L12 TiCo3(311) surface in Pm-3m, t_film = 4.3 Å; r2SCAN+rVV10 (remark: doubtful); net moment 0.82 μB/atom
lacunar spinel V4GaSe8(001) surface in F-43m, t_film = 15.1 Å; HISS; net moment 0.54 μB/atom
CeAu4ZnGa in I-4m2; PBEsol+SOC; net moment 0.06 μB/atom
NiAu, (001)-oriented film, ~14 Å thick, outermost Au replaced by Ag; DFT (r2SCAN); net moment 0.32 μB/atom
Sr2FeAuO6 in R-3; hybrid DFT (HSE06) (remark: not the ground state); net moment 0.50 μB/atom
Mn2Fe2Ni2Pd in Imm2; DFT (r2SCAN); net moment 2.10 μB/atom
Fe6Co3Ni3Pt2 in Amm2; DFT (r2SCAN); net moment 1.88 μB/atom
Fe4PtNi, (110) film, about 8 Å thick (on the ordered crystal's own axes), with Ru for the outermost Fe; WC; net moment 0.93 μB/atom
K2MnH6(110) surface in Fm-3m, t_film = 5.7 Å; r2SCAN+rVV10; net moment 0.33 μB/atom
Ru3RhCo3(11-20) surface in R3m, t_film = 3.9 Å; DFT (r2SCAN); net moment 1.18 μB/atom
MnRuNiGa in F-43m; HISS; net moment 1.16 μB/atom
La2CoMnO6(010) surface in P21/c, t_film = 10.8 Å; DFT (r2SCAN); net moment 0.60 μB/atom